Simulation summary

According to r²SCAN, non-crystalline Sn₀.₅₁Ga₀.₃₂Ge₀.₁₇O₁.₈₄ (remark: a learned potential made the glass) has an εs of 13.5.
At the r²SCAN level, non-crystalline Zr₀.₈₅Sc₀.₁Ta₀.₀₅O₁.₉₇₅ (remark: a learned potential made the glass) shows an εs of 23.4.